Simulation summary

* SnIn2AgBa (I4mm): r2SCAN D(E_F) with spin-orbit interaction 0.23 per eV per atom
* ZnNi8Si2 (Immm): r2SCAN real part of the relative permittivity at 633 nm -11, imaginary relative permittivity (2nk) at 633 nm 19